Calculated properties

Calculations on TaW2 [P21/m] with PET-OMAD-S (machine-learned potential) yield a mean atomic volume of 16.3 Å^3/atom.
With DFT-r2SCAN, we obtain for a (100) film of Y5P4S (parent-cubic {310} orientation, thickness of about 9 Å, with replacement of the outermost yttrium by lanthanum) an E_vac − E_F of 2.70 eV.